- Co1 Ni2 Ru1 Si8 (R3̄m, no. 166): MACE-MPA-0 (machine-learned potential) elastic constant C44 44.98 GPa, Poisson's ratio (Hill average) 0.392, longitudinal speed of sound in a polycrystal 6.595 km/s, transverse speed of sound in a polycrystal 2.779 km/s, elastic Debye temperature 390.8 K
- Cd6 Hg1 S3 Te4 (R3m, no. 160): Stillinger-Weber (force field) elastic constant C44 22.43 GPa, Poisson's ratio (Hill average) 0.288, longitudinal speed of sound in a polycrystal 3.663 km/s, transverse speed of sound in a polycrystal 2.000 km/s, elastic Debye temperature 214.3 K
- Al1 Cr1 Lu2 O6 (P4/mmm, no. 123): HSE06 (remark: not the ground state) elastic constant C44 104.7 GPa, largest spin moment on one atom 2.440 μB, Poisson's ratio (Hill average) 0.256, longitudinal speed of sound in a polycrystal 6.790 km/s, transverse speed of sound in a polycrystal 3.887 km/s, elastic Debye temperature 591.8 K
- Al3 Cr1 Si2 Zr3 (P6̄2m, no. 189): SevenNet-l3i5 (machine-learned potential) elastic constant C44 72.74 GPa, Poisson's ratio (Hill average) 0.323, longitudinal speed of sound in a polycrystal 6.202 km/s, transverse speed of sound in a polycrystal 3.171 km/s, elastic Debye temperature 411.6 K
- Al3 B1 Ga2 N6 (R3, no. 146): PET-OMat-S (machine-learned potential) elastic constant C44 117.7 GPa, Poisson's ratio (Hill average) 0.227, Vickers hardness (empirical estimate) 19.98 GPa, longitudinal speed of sound in a polycrystal 9.309 km/s, transverse speed of sound in a polycrystal 5.530 km/s, elastic Debye temperature 843.9 K
- Bi2 N2 O2 Si1 (P3̄m1, no. 164): PBEsol elastic constant C44 -3.96 GPa, median energy of the optical transitions 4.174 eV
- Ga4Y3N7 (R3m): PET-OMAD-S (machine-learned potential) elastic constant C44 3.62 GPa, Poisson's ratio (Hill average) 0.411
- AgZn2GaO4 (I-42m): SevenNet-0 (machine-learned potential) elastic constant C44 38.89 GPa, Poisson's ratio (Hill average) 0.389, longitudinal speed of sound in a polycrystal 5.155 km/s, transverse speed of sound in a polycrystal 2.198 km/s, elastic Debye temperature 312.9 K
- Au2 Ga2 Mg2 Sc1 (R3̄m, no. 166): PET-OMat-S (machine-learned potential) elastic constant C44 35.55 GPa, Poisson's ratio (Hill average) 0.289, longitudinal speed of sound in a polycrystal 4.053 km/s, transverse speed of sound in a polycrystal 2.208 km/s, elastic Debye temperature 274.6 K
- Ta2TiMo5 (I4/mmm): PET-MAD-S 1.6 (machine-learned potential) elastic constant C44 56.19 GPa, Poisson's ratio (Hill average) 0.325, longitudinal speed of sound in a polycrystal 4.873 km/s, transverse speed of sound in a polycrystal 2.481 km/s, elastic Debye temperature 326.6 K
- MoPd9Au2 (I4/mmm): MACE-MPA-0 (machine-learned potential) elastic constant C44 86.98 GPa, Poisson's ratio (Hill average) 0.335, longitudinal speed of sound in a polycrystal 4.387 km/s, transverse speed of sound in a polycrystal 2.186 km/s, elastic Debye temperature 291.2 K
- Al1 Ba2 Pt1 (R3m, no. 160): MACE-MPA-0 (machine-learned potential) elastic constant C44 4.44 GPa, Poisson's ratio (Hill average) 0.303, longitudinal speed of sound in a polycrystal 2.303 km/s, transverse speed of sound in a polycrystal 1.225 km/s, elastic Debye temperature 119.1 K
- Al2 Hf2 Ir2 Mn1 Ni1 (P4̄m2, no. 115): PET-OMat-S (machine-learned potential) elastic constant C44 80.11 GPa, Poisson's ratio (Hill average) 0.326, longitudinal speed of sound in a polycrystal 4.705 km/s, transverse speed of sound in a polycrystal 2.391 km/s, elastic Debye temperature 323.7 K
- As2 Cu1 Ni1 Sr2 (P6̄m2, no. 187): MACE-MPA-0 (machine-learned potential) elastic constant C44 32.78 GPa, Poisson's ratio (Hill average) 0.236, longitudinal speed of sound in a polycrystal 4.463 km/s, transverse speed of sound in a polycrystal 2.625 km/s, elastic Debye temperature 308.0 K
- Ag2 Au5 Mg1 (I4/mmm, no. 139): PET-MAD-S 1.6 (machine-learned potential) elastic constant C44 33.33 GPa, Poisson's ratio (Hill average) 0.390, longitudinal speed of sound in a polycrystal 3.078 km/s, transverse speed of sound in a polycrystal 1.308 km/s, elastic Debye temperature 169.3 K
- Cl4 Cs3 Rb1 (Im3̄m, no. 229): PBEsol elastic constant C44 8.96 GPa, Poisson's ratio (Hill average) 0.256, longitudinal speed of sound in a polycrystal 2.913 km/s, transverse speed of sound in a polycrystal 1.668 km/s, elastic Debye temperature 172.3 K